Calculated properties

Q: What does ωB97M-V//ωB97X-D3(BJ) give for the gas-phase dissociation Hf(vinyl)(OMe)3⁻ → Hf(vinyl)(OMe)2⁻ + OCH3 (remark: not checked against measurements; the ion is at best metastable)?
A: The dissociation energy D_0 is 4.38 eV.